crystal	symmetry	system	theory	remark	result
Ba-Pd compound Ba4Pd3	I-43d, no. 220	-	HSE06	-	DOS near EF (about ±0.4 eV) 0.488 states/eV per atom
6R-TaSe2	-	Ta-site Ca (Ca_Ta) (site 2 of 2), 1/8 substitution	r²SCAN+D3(BJ)	-	DOS near EF (about ±0.4 eV) 0.436 states/eV per atom
barium platinum arsenide (BaPt2As2)	I4/mmm, no. 139	As-site P (P_As), 1/10 substitution	HSE06	-	DOS near EF (about ±0.4 eV) 0.379 states/eV per atom
scandium cobalt telluride (Sc6CoTe2)	P-62m, no. 189	-	HSE06	-	DOS near EF (about ±0.4 eV) 0.757 states/eV per atom
indium copper gallium oxide (InCuGa2O4)	P-1, no. 2	O-site S (S_O) (site 2 of 4), 1/16 substitution	r²SCAN+rVV10	-	DOS near EF (about ±0.4 eV) 0.079 states/eV per atom
MoW3Ru10Cu2	Imm2	-	r2SCAN	-	DOS near EF (about ±0.4 eV) 0.732 states/eV per atom; ΔE_mix vs. Amm2 W2Ru5Cu and Amm2 Mo2Ru5Cu -0.053 meV per atom
palladium nickel germanide (Pd3NiGe4)	Pm, no. 6	neutral Pd vacancy (V_Pd) (site 3 of 3), 32-site supercell	TASK	-	DOS near EF (about ±0.4 eV) 0.280 states/eV per atom
magnesium indium nitride (Mg2InN)	R-3m, no. 166	neutral antisite Mg on the In sublattice (Mg_In), 28-site supercell	HISS	-	DOS near EF (about ±0.4 eV) 0.195 states/eV per atom
titanium tantalum nickel silicide (TiTaNi2Si2)	Amm2, no. 38	-	r2SCAN	-	DOS near EF (about ±0.4 eV) 0.581 states/eV per atom
La2Ni3Zn5	P-4m2	-	PBEsol	-	DOS near EF (about ±0.4 eV) 0.638 states/eV per atom
GeSi3C3Sn	P1, no. 1	neutral Si vacancy (V_Si) (site 6 of 6), 32-site supercell	r2SCAN	-	DOS near EF (about ±0.4 eV) 0.174 states/eV per atom
Cr2AlC	R-3m	Ga substituting for Al, 1 in 7	HISS	doubtful: the result may owe much to the strain of another method's geometry	DOS near EF (about ±0.4 eV) 0.202 states/eV per atom; DOS spin polarization near EF -23.92 %; net magnetic moment of the simulation cell (spin only) 30.96 μ_B; largest atomic spin magnetic moment 2.431 μ_B
LaScI2Br2	Pm	-	vdW-DF-C09	-	DOS near EF (about ±0.4 eV) 0.680 states/eV per atom; ΔE_mix vs. P21/m ScIBr and P21/m LaIBr 22.12 meV per atom
HfMoZr4N6	Pm	-	WC	doubtful: the average over energy may be far from the value at the Fermi level itself, and can even change the other way	DOS near EF (about ±0.4 eV) 0.332 states/eV per atom
Ba2Pt5Ga4	Fmmm	-	HSEsol	-	DOS near EF (about ±0.4 eV) 0.296 states/eV per atom
Ir-Ga compound Ir2Ga9	Pc, no. 7	Ga-site Ge (Ge_Ga) (site 4 of 9), 1/36 substitution	r²SCAN+SOC	-	DOS near EF (about ±0.4 eV) 0.209 states/eV per atom
YSc2RhAl3Si2	Amm2	-	HISS	-	DOS near EF (about ±0.4 eV) 0.236 states/eV per atom
Ti3Cu	P4/mmm	-	BEEF-vdW	doubtful: the average over energy may be far from the value at the Fermi level itself, and can even change the other way	DOS near EF (about ±0.4 eV) 1.068 states/eV per atom
Ba-Ir-Ni-Zn compound BaIrNiZn	R3m, no. 160	Zn-site Ga (Ga_Zn), 1/8 substitution	r2SCAN	-	DOS near EF (about ±0.4 eV) 0.615 states/eV per atom
Au-In-Sn compound Au2In6Sn	P-3m1, no. 164	neutral Au vacancy (V_Au), 36-site supercell	r²SCAN+D3(BJ)	-	DOS near EF (about ±0.4 eV) 0.348 states/eV per atom
niobium ruthenium aluminum carbide (Nb8RuAl3C4)	Imm2, no. 44	Nb-site Ta (Ta_Nb) (site 3 of 4), 12.5% Ta doping	r2SCAN	-	DOS near EF (about ±0.4 eV) 0.389 states/eV per atom
ordered CaAl0.5Ga3.5	C222, no. 21	-	MS-PBEl	-	DOS near EF (about ±0.4 eV) 0.251 states/eV per atom
iron gallium boride (Fe6Ga2B)	P31m, no. 157	Ga-site Cd (Cd_Ga), 1/6 substitution	PBEsol	-	DOS near EF (about ±0.4 eV) 0.744 states/eV per atom; DOS spin polarization near EF -36.51 %; net magnetic moment of the simulation cell (spin only) 38.85 μ_B; largest atomic spin magnetic moment 2.381 μ_B
hafnium tantalum carbide (Hf4TaC5)	R-3m, no. 166	-	OFR2	-	DOS near EF (about ±0.4 eV) 0.196 states/eV per atom